DFT results

DD-PBE0 on HSE06 geometries run on θ-aluminum oxide, fluorine on the oxygen site (F_{O}), charge 0, spin 1/2, on the O site with 3 Al at a mean 1.79 Å, about Cs symmetry, nucleus: Al with 6 O at 1.87 to 2.00 Å, 3.35 Å from the atom with the most spin, mean of 2 alike (remark: this charge is never the stable one; the isotropic part lacks core polarization) finished: isotropic ²⁷Al HFCC = 16.4 MHz, b(²⁷Al) = (A∥ − A_iso)/2 = 1.05 MHz
r2SCAN on HSE06 geometries run on wurtzite aluminum nitride in P6₃mc, no. 186, hydrogen in an interstitial position next to the nitrogen self-interstitial (Hᵢ–Nᵢ), charge +1, spin 1/2, about C1 symmetry, nucleus: Al with 4 N at 1.84 to 1.93 Å, 2.73 Å from the atom with the most spin (remark: the isotropic part lacks core polarization) finished: isotropic ²⁷Al HFCC = 36.5 MHz, b(²⁷Al) = (A∥ − A_iso)/2 = 5.66 MHz